Simulation summary

compound & symmetry & case & method & remark & three-axis average of the transverse orbital MR at a field-mean free path product of 100 T nm [%] & three-axis average of the transverse orbital MR at a field-mean free path product of 1000 T nm [%] & relative resistivity change from orbital motion in a longitudinal magnetic field, averaged over three axes at Bℓ = 100 T nm [%] & relative resistivity change from orbital motion in a longitudinal magnetic field, averaged over three axes at Bℓ = 1000 T nm [%] \\
\hline
Cu₂GeS₃ & #44 & after r2SCAN structural relaxation, unit cell with a < c < b & r2SCAN + Boltzmann transport with a constant mean free path & not checked against measurements; its Fermi surface is small, so slight doping could change this greatly; it has a gap, or nearly one, in some functional, so may be no metal & 4.1 & 190 & 0.20 & 2.1 \\
Pd2Sb & Cmc21 & r2SCAN structure, axes a < c < b & r2SCAN with spin–orbit coupling + Boltzmann transport with a constant mean free path & not checked against measurements & 2.7 & 89 & 1.0 & 19 \\
SrRh₂Ge₂ & #139 & at the r2SCAN equilibrium geometry & HSE06 + Boltzmann transport with a constant mean free path & not checked against measurements & 0.38 & 13 & 0.11 & 3.6 \\
C15 ScNi₂ & - & at the r2SCAN equilibrium geometry & r2SCAN + Boltzmann transport with a constant mean free path & not checked against measurements & 1.6 & 58 & 0.96 & 21 \\